Task: estimate the r²SCAN+rVV10 result for Ba6TeS5 (C2/m).
Answer: bulk over shear modulus 1.75, longitudinal sound speed 4.12 km/s, transverse sound speed 2.34 km/s, mean sound speed 2.60 km/s, Debye temperature 239 K and minimum lattice thermal conductivity 0.46 W/(m K)

Q: What does DFT-r2SCAN give for Sc₄AgAl₁₂ (Im3̄m) (remark: metallic, and in good metals electrons carry most of the heat)?
A: The bulk over shear modulus is 1.61, the longitudinal sound speed is 7.02 km/s, the transverse sound speed is 4.09 km/s, the mean sound speed is 4.54 km/s, the Debye temperature is 520 K and the minimum lattice thermal conductivity is 1.3 W/(m K).

Q: What does DFT-r2SCAN give for ScPdAu₆ (C2/m) (remark: metallic, and in good metals electrons carry most of the heat)?
A: The bulk over shear modulus is 4.93, the longitudinal sound speed is 3.43 km/s, the transverse sound speed is 1.37 km/s, the mean sound speed is 1.55 km/s, the Debye temperature is 179 K and the minimum lattice thermal conductivity is 0.51 W/(m K).

Task: estimate the DFT-r2SCAN result for SrYSi₄N₇ (P6₃mc).
Answer: bulk over shear modulus 1.64, longitudinal sound speed 8.95 km/s, transverse sound speed 5.18 km/s, mean sound speed 5.75 km/s, Debye temperature 752 K and minimum lattice thermal conductivity 2.1 W/(m K)